DFT results

crystal & system & theory & bond length from Zr to the ligand's carboxyl O [Å] & bond length from Zr to hydroxide [Å] & shortest bond length from Zr to water [Å] & longest bond length from Zr to water [Å] \\
\hline
aqueous [Zr(C2H3O2)(OH)(H2O)6]²⁺ & dodecahedral, singlet, ligand bound by 1 carboxyl O; ligand, in any protonation state: acetate & B3LYP-D4/C-PCM with no outer waters & 2.105 & 1.984 & 2.268 & 2.345 \\